Task: estimate the r2SCAN on r2SCAN+rVV10 geometries result for the reaction Sn-O + HCl → Sn-Cl + H-O of one molecule with one Sn-O bond in a-SnO2 (scissile bond of 1.97 Å chosen to give a low-energy product, attacked Sn center 5-fold coordinated by O, departing O 2-fold by Sn with a bond angle of 142°) (remark: the same calculation in r2SCAN+rVV10 missed its lab check on reaction energies; a learned potential made the glass; other bonds change too; the search is unsure in glasses with a metal; the molecule falls apart with no barrier; the attacked bond doesn't fully break).
Answer: reaction energy (from the free gas and the empty glass, negative if favourable) -0.12 eV

Q: What does rev-vdW-DF2 give for the reaction RhF5* → RhF4* + F* on Si-terminated MnP-type RhSi(011) (axes b < a < c) precovered with 7.6 F per nm² (lateral cell area: 1.58 nm²) (remark: this method missed its lab check on clean surfaces' barriers; the surface itself rearranges; the layer rearranges into a higher form than its reference, and a lower one may exist; an adsorbed state may be short-lived; the search may have missed a lower arrangement of the layer)?
A: The activation barrier from the adsorbed reactant is 0.11 eV.

Q: What does DFT (LDA) give for Y-doped polar orthorhombic HfO2 (Pca2₁) with Y on 6.25% of cation sites and charge-compensating vacancies on 1.56% of O sites (biaxially strained (-3%) (111) film, single Hf30Y2O63 SQS, coherent polarization reversal through the tetragonal structure) (remark: not checked against measurements)?
A: The switching barrier is 38.0 meV per formula unit, the energy of the reversed state relative to the start, with the dopants left in place is 18.6 meV per formula unit and the spontaneous polarization (half the charge switched along c) is 54.7 μC/cm².

Task: estimate the optB86b-vdW on r2SCAN geometries result for dissolved La in ScAl (space group Pm-3m) (rich limits set by the pure elements or spontaneous vacancies, ignoring other compounds) (remark: the same calculation in r2SCAN missed its lab check; may not be converged with the cell's size; this route is in doubt).
Answer: equilibrium activation energy of diffusion by Sc vacancies, from its most stable site (Sc-rich) 2.69 eV, equilibrium activation energy of diffusion by Al vacancies, from its most stable site (Sc-rich) 3.13 eV, equilibrium activation energy of diffusion by Sc vacancies, from its most stable site (Al-rich) 1.74 eV and equilibrium activation energy of diffusion by Al vacancies, from its most stable site (Al-rich) 5.98 eV

Q: What does HSE06 + transition-state theory with r2SCAN prefactors give for interstitial H in amorphous In-W-Zn oxide (In:W:Zn = 3:1:2) (155-atom sample no. 5) (remark: a learned potential made the glass; the activation energy is too high, to judge by measurements on In-Ga-Zn oxides)?
A: The activation energy of the defect's diffusivity (charge +1, 100 to 400 °C) is 1.15 eV and the log10 of the diffusivity's Arrhenius prefactor in cm²/s (charge +1, 100 to 400 °C) is -2.0.

Q: What does DFT (r2SCAN) give for cleavage along the (111) plane of Pt3Ti (space group Pm-3m, #221) (AuCu₃-type structure, d = 2.26 Å at the cleavage plane, both halves Pt+Ti-terminated)?
A: The density of broken bonds is 45.1 per nm² and the longitudinal elastic stiffness along the plane's normal is 453 GPa.

Task: estimate the DFT (r2SCAN) result for an O atom (bonded to 3 Ga; 3.73 Å from the defect) at interstitial H (charge -1; as a hydroxyl; nearest metals Ga at 2.3 Å, Ga at 2.5 Å, Ga at 2.5 Å, Ga at 2.9 Å and In at 3.3 Å) in a-In–Ga–Zn–O with cation ratio In:Ga:Zn = 1:4:1 (remark: such values missed their lab check; a learned potential made the glass; metals trap two of the electrons, and in HSE06 such forms are almost never as stable as charge +1; includes a lasting rearrangement of the glass).
Answer: quadrupole coupling C_Q of ¹⁷O 5.42 MHz and field-gradient asymmetry η 0.28

Task: estimate the r2SCAN+rVV10 result for a shorted capacitor of monoclinic (P21/c) ZrO2 (001) between RuAl(110) electrodes (8 cation planes thick, clamped to the polar phase's lattice, twofold axis a along the polar phase's long axis, CsCl-type RuAl strained to fit the film, abrupt single-domain model, at the wider of its two interfaces) (remark: not checked against measurements).
Answer: areal density of contacts from the film's O to the electrode's Al 5.0 per nm², shortest length of contacts from the film's O to the electrode's Al 1.81 Å, mean length of contacts from the film's O to the electrode's Al 1.86 Å, areal density of contacts from the film's O to the electrode's Ru 7.5 per nm², shortest length of contacts from the film's O to the electrode's Ru 2.17 Å and mean length of contacts from the film's O to the electrode's Ru 2.24 Å

Q: What does DFT (r2SCAN) give for Ti diffusion along the Σ5 (210)[001] symmetric tilt grain boundary in fcc Al (remark: this method missed its lab check; may depend on the cell's width)?
A: The migration barrier of the pair of substitutional Ti and a vacancy on Al sites (along [001]) is 1.21 eV, the migration barrier of the pair of substitutional Ti and a vacancy on Al sites (along [1-20]) is 1.39 eV, the migration barrier of the Ti interstitial or interstitialcy (along [001]) is 1.25 eV and the migration barrier of the Ti interstitial or interstitialcy (along [1-20]) is 1.63 eV.

Q: What does rev-vdW-DF2 give for an ordered monolayer of the carboxylic acid C9H18O2 (R-COOH → RCOO* + ½ H2, R = octyl) on bare Ir(111) (4.49 molecules per nm², 2 per cell) (remark: not checked against measurements)?
A: The work function of the uncoated surface is 5.79 eV.

Q: What does PBEsol on r2SCAN geometries give for Ru_Hf at the (0001) I2 stacking fault in Hf (space group P6_3/mmc, #194) (remark: not checked against measurements; a lower structure may be missing)?
A: The segregation energy (on the site nearest the fault plane, negative if bound) is 0.048 eV and the segregation energy (on the lowest site near the fault, negative if bound) is -0.170 eV.

Task: estimate the rev-vdW-DF2 result for the reaction Rh(acac)(cod)* → Rh(acac)* + cod* on Rh(111) precovered with 1.3 acac per nm² (1.57 nm² cell, acac: acetylacetonate, cod: 1,5-cyclooctadiene) (remark: this method missed its lab check on clean surfaces' barriers).
Answer: activation barrier from the adsorbed reactant 2.28 eV and energy of the transition state relative to the gas-phase reactant -0.08 eV

Q: What does rev-vdW-DF2//r2SCAN+rVV10 give for the reaction Hf* + F* + Al(CH3)3(g) → Hf(CH3)* + AlF(CH3)2(g) at a top Hf atom (originally bonded to 6 F) on HfF4 (-111) surface (A = 1.78 nm² per surface cell) (remark: not checked against measurements)?
A: The reaction energy of the ligand's uptake is 0.25 eV.

Q: What does PBEsol on HSE06 geometries give for a Mo_i center in GaN (charge +3, spin 3/2, about Cs symmetry, nucleus: Ga with 4 N at 1.81 to 2.07 Å and 1 Mo at 2.44 Å, 2.44 Å from the atom with the most spin, mean of 2 alike)?
A: The quadrupole coupling eQVzz/h of ⁶⁹Ga is -63.5 MHz and the net spin on the atom (in its Voronoi cell) is 0.036 electrons.

Q: What does DFT (r2SCAN) give for a Rh_Al center in InAlP2 (space group P-4m2, #115) (remark: this charge state isn't settled)?
A: The Bader charge of the Rh atom (defect charge 0) is 0.03 e, the Bader charge of the Rh atom (defect charge -1) is 0.01 e and the Bader charge of the Rh atom (defect charge -2) is -0.05 e.

Task: estimate the DD-PBE0 on HSE06 geometries result for B_Ge-S_Ge in Ge (at the measured lattice, charge 0, spin 1/2, about Cs symmetry, nucleus: Ge with 4 Ge at 2.44 to 2.45 Å, 3.94 Å from the atom with the most spin, mean of 2 alike) (remark: the isotropic part lacks core polarization).
Answer: isotropic ⁷³Ge hyperfine coupling a -15.9 MHz and axial ⁷³Ge hyperfine coupling b (A∥ = a + 2b) -1.12 MHz

Task: estimate the HISS result for N on O's site near the interface of amorphous HfO2 on amorphous InGaZn4O7 (1.9 Å into the amorphous InGaZn4O7 from interface 2, at a site bonded to 1 Ga + 1 In + 2 Zn) (remark: one site in one model; a metastable level in HSE06; the glass itself may hold the carrier; a nearby site is lower; a lower state of another sort isn't counted; includes a wider rearrangement of the stack; not converged with the cell's size; the same calculation in HSE06 missed its lab check).
Answer: transition level above valence band of amorphous InGaZn4O7 (+5/+4) 2.60 eV

Task: estimate the PBE0-D3(BJ)//ωB97X-D3(BJ) result for the gas-phase dissociative ionization e⁻ + Hf(OMe)4(thf) → Hf(OMe)4 + THF⁺ + 2 e⁻ (thf: tetrahydrofuran) (remark: not checked against measurements).
Answer: thermochemical threshold energy at 0 K 9.53 eV

Q: What does ωB97M-V/SMD//B3LYP-D4 with 12 explicit outer waters plus a DLPNO-CCSD(T) correction found without them give for the aqueous equilibrium [Bi(C2HO4)(H2O)6]²⁺ ⇌ [Bi(C2O4)(H2O)6]⁺ + H⁺ (ligand, in any protonation state: oxalate) (remark: the same calculation in ωB97M-V/SMD missed its lab check; the method's mean absolute error on like measurements is 1.9 log units)?
A: The pKa at 25 °C is -4.4.

Task: estimate the DFT (r2SCAN) result for the nonpolar orthorhombic Pbcn polymorph of HfO2 at cation fractions of 6.25% Mg and 12.5% Ta (fully relaxed Hf26Ta4Mg2O64 supercell, one special quasi-random structure) (remark: not checked against measurements).
Answer: calculated band gap (counting any defect levels) 4.1 eV

Q: What does DFT (r2SCAN) give for nitrogen substituting for oxygen in amorphous gallium zinc oxide with Ga:Zn = 1:5 (averaged over sites) (remark: a learned potential made the glass; not checked against measurements, and a related check on crystals missed)?
A: The reaction energy of filling the O vacancy (negative if favourable) (from ½N2, charge +2 when empty and -1 when filled, Fermi level at the conduction band minimum) is 0.00 eV.

Task: estimate the r2SCAN+rVV10 result for a single O atom on free-standing graphene with a 5-7-7-5 (Stone-Wales) defect (where the atom lands).
Answer: harmonic wavenumber of the guest with the sheet held still (highest mode) 828 cm-1, harmonic wavenumber of the guest with the sheet held still (2nd highest mode) 731 cm-1 and harmonic wavenumber of the guest with the sheet held still (3rd highest mode) 418 cm-1

Q: What does HSE06 ΔSCF on r2SCAN+rVV10 geometries give for an Al atom (in AlCl2; bonded to 2 Cl, and to 2 O of the surface) of the adsorbed product of the step O-H* + AlCl3 → O-AlCl2* + HCl on hydroxylated wurtzite ZnO(10-10), with 3.0 terminal OH, 3.0 bridging OH and 3.0 H2O per nm² (coverage 0.75 per nm²) (remark: not checked against measurements; the product may have lower forms)?
A: The core-level Al 2p3/2 binding-energy shift (relative to Al bonded to 3 Cl in gaseous AlCl3) is -3.40 eV.

Q: What does HSE06 ΔSCF give for an N atom (bonded to 3 Ga at 1.87 to 1.98 Å and 1 Al at 1.94 Å; 3.3 Å from the defect's centre; 4.2 Å into the Al0.25Ga0.75N from the interface at the N face (000-1) of GaN) at an N vacancy (charge +3; 4.1 Å into the Al0.25Ga0.75N from the interface at the N face (000-1) of GaN) in a stack of pseudomorphic Al0.25Ga0.75N on GaN(0001) (remark: atoms' shifts narrowly missed their lab check; one small model of the interface; the alloy is an ordered stand-in; includes this model's interface dipole)?
A: The core-level N 1s binding-energy shift (relative to the mean line inside the GaN without the defect) is 1.30 eV.

Q: What does hybrid DFT (HSE06) give for the H-decorated V_N near the interface between Si3N4 and the polar Al0.25Ga0.75N surfaces (site in Al0.25Ga0.75N, distance to interface 1 = 1.4 Å, Al0.25Ga0.75N(0001) metal face next to Si3N4) (remark: one site in one model; the passivant doesn't stay bonded at the defect; its depth differs with its charge)?
A: The net spin moment (charge state +1) is 1 μB, the length of the H atom's shortest bond, to N (charge state +1) is 1.023 Å, the intrinsic atomic orbital (IAO) charge of the H atom (charge state +1) is 0.31 e and the largest Hirshfeld spin of one atom, on Ga (charge state +1) is 0.28 μB.

Task: estimate the PBEsol on rescaled r2SCAN geometries result for a freestanding nanowire (growth direction [2-1-10], diameter 0.76 nm) of Pt2Al3 (space group P-3m1, #164) (modeled as a periodic Al7Pt5 cell of 12 atoms) (remark: not checked against measurements).
Answer: excess energy over the bulk crystal (0 K, surplus atoms referred to Pt metal) 1.058 eV/atom and excess energy per nominal surface area (0 K, surplus atoms referred to Pt metal) 2.03 J/m²

Task: estimate the r2SCAN on HSE06 geometries result for a Mn dopant on an Y site in bixbyite yttrium sesquioxide (charge -1, spin 5/2, on the Y site with 6 O at a mean 2.28 Å, about S6 symmetry, nucleus: O with 3 Y at 2.22 to 2.29 Å and 1 Mn at 2.30 Å, 2.3 Å from the atom with the most spin, mean of 6 alike) (remark: in a test radical the isotropic part was over 25% off the all-electron value).
Answer: isotropic ¹⁷O hyperfine coupling a -6.84 MHz and axial ¹⁷O hyperfine coupling b (A∥ = a + 2b) -0.87 MHz

Task: estimate the PBEsol on r2SCAN geometries result for Cd diffusing by the vacancy mechanism in Mo2C (space group Pbcn, #60) (on the Mo site, paired with a V_Mo, axes a < c < b) (remark: the same calculation in r2SCAN missed its lab check).
Answer: activation energy of diffusion at a fixed vacancy concentration 2.58 eV

Q: What does RPBE on rescaled r2SCAN geometries give for a free-standing 0.4 nm thick (001) film of Pt2Si (space group I4/mmm) (3 atomic layers, both faces Si-terminated, 300 K, current along [110]) (remark: not checked against measurements)?
A: The ballistic conductance per width (Fermi level shifted by -0.2 eV) is 1.35 G₀/nm, the ballistic conductance per width (Fermi level shifted by -0.1 eV) is 1.44 G₀/nm, the ballistic conductance per width (Fermi level shifted by +0.1 eV) is 1.58 G₀/nm and the ballistic conductance per width (Fermi level shifted by +0.2 eV) is 1.63 G₀/nm.

Q: What does RPBE//r2SCAN+rVV10 give for the etch step (*O)2SiF2 + HF(g) + NH3(g) → (*O)SiF3 + *OH + NH3(g) (HF breaking the Si-O back bond, with NH3 as the proton's relay) on OH-terminated α-quartz SiO2(0001) (9.7 geminal silanols/nm²) (A = 1.44 nm² per surface cell) (remark: r2SCAN+rVV10 missed its lab check on barriers; a barrierless path may exist; a higher saddle may lie on the way; the saddle covers only a later part of the step)?
A: The activation barrier (from the adsorbed state) is 1.71 eV and the transition-state energy (relative to the separated reactants) is 0.68 eV.

Task: estimate the r2SCAN+rVV10 result for the reaction WCl5 → WCl4* + Cl* (dissociative adsorption) on bare Cu(110) facet (lateral cell area of 1.08 nm²) (remark: not checked against measurements).
Answer: adsorption energy before reaction (negative if bound) -4.20 eV, reaction energy (from the separated reactants to the product) -4.05 eV and reaction energy (from the separated reactants to the product, at the best site found) -4.92 eV

Q: What does HSE06 ΔSCF give for a Si atom (bonded to 3 Si at 2.35 to 2.36 Å; 0.0 Å from the defect's centre; 0.7 Å into the Si from the interface) at a Si dangling bond (backed by three Si, a centre of the Pb family) (charge -1; 0.7 Å into the Si from the interface) in a stack of SiO2 on Si(111) (remark: atoms' shifts narrowly missed their lab check; one small model of the interface; the frozen core made Si's shifts 12% too large in test molecules)?
A: The core-level Si 2p binding-energy shift (relative to the same atom without the defect) is -1.48 eV.